{"compound": "amorphous InGaZnO4", "system": "O atom (bonded to 3 In and 1 Zn; 2.73 Å from the defect) at an O vacancy holding two H (charge +2; as one H on metal and a hydroxyl; the missing O was bonded to 3 In; nearest metals In at 2.0 Å, In at 2.1 Å, In at 2.3 Å, Zn at 3.1 Å and In at 3.2 Å)", "method": "r2SCAN", "remark": "not checked against measurements; a learned potential made the glass; without the cell's charged background, about 0.2 eV higher per unit of positive charge; with the core hole its sign may differ", "initial-state chemical shift of the O 1s binding energy from its mean in the defect-free film [eV]": 0.16, "change in the atom's initial-state O 1s binding energy on introducing the defect [eV]": 0.05}